Calculated properties

With PET-MAD-S 1.6+D3(BJ) (machine-learned potential), we obtain for RbSb2S4 (No. 2) (remark: doubtful: it relaxed to a cell whose proportions differ from the given one's by over 8%) an elastic Debye temperature θD of 182.1 K.